compound  case  theory  result
transition state 2 for aqueous-phase rupture of the Si–O bond by F⁻ in a Si(OH)F₂-OSiH₃ cluster representing SiO₂  no further explicit waters, etchant at 1 mol/L, associative path; at this point: Si-O breaks and H transfer  B3LYP-D4/C-PCM  length of the Si–O bond to the leaving group 2.558 Å; magnitude of the imaginary wavenumber 204 cm⁻¹
Si(OSiH₃)F₂-OSiH₃ cluster model of SiO₂ at the second transition state of silicon–oxygen bond scission by OH⁻ in aqueous medium  3 further explicit waters, etchant at 1 mol/L, associative path; at this point: Si-O breaks  B3LYP-D4/C-PCM  length of the Si–O bond to the leaving group 2.571 Å; magnitude of the imaginary wavenumber 63 cm⁻¹
second transition state in the aqueous cleavage of the Si-O bond of SiF3-OSiH3 (a cluster model of SiO2) by water (helped by ethylenediamine)  3 further explicit waters, etchant at 1 mol/L, associative path; at this point: Si-O forms and H transfer  B3LYP-D4/C-PCM  length of the Si–O bond to the leaving group 1.723 Å; magnitude of the imaginary wavenumber 89 cm⁻¹; internuclear distance of the nascent Si–O bond 2.926 Å; forming bond–leaving group bond angle 89 degrees
the transition state in the aqueous cleavage of the Si-O bond of Si(CH3)3-OSiH3 (a cluster model of a low-k organosilicate) by water (helped by HF)  3 further explicit waters, etchant at 1 mol/L, direct path with no adduct; at this point: Si-O forms, Si-O breaks and 5 H transfers  B3LYP-D4/C-PCM  length of the Si–O bond to the leaving group 2.462 Å; magnitude of the imaginary wavenumber 80 cm⁻¹; internuclear distance of the nascent Si–O bond 1.861 Å; forming bond–leaving group bond angle 176 degrees